Ag5Ba [P6/mmm, no. 191] by DFT (r2SCAN) → 1D u_rms(Ba) at 298 K 0.128 Å, 1D u_rms(Ag) at 298 K 0.117 Å
MgO8P2Sn [C2/m, no. 12] by DFT (r2SCAN) → 1D u_rms(Mg) at 298 K 0.087 Å, 1D u_rms(Sn) at 298 K 0.062 Å, 1D u_rms(P) at 298 K 0.062 Å, 1D u_rms(O) at 298 K 0.080 Å